DFT results

TlFeZrF7 (space group Cmcm, no. 63) by DFT-r2SCAN => net magnetic moment μ 0.40 μ_B/atom
MnSiSb2 (space group P3m1, no. 156), under biaxial strain of +1.5% in the (0001) plane by DFT-PBEsol => net magnetic moment μ 0.87 μ_B/atom
MnCo2Au (space group Pmm2, no. 25) by DFT (LDA) => net magnetic moment μ 1.72 μ_B/atom
MgCoO2 (space group P3m1, no. 156) by DFT-PBE (remark: not the ground state) => net magnetic moment μ 0.75 μ_B/atom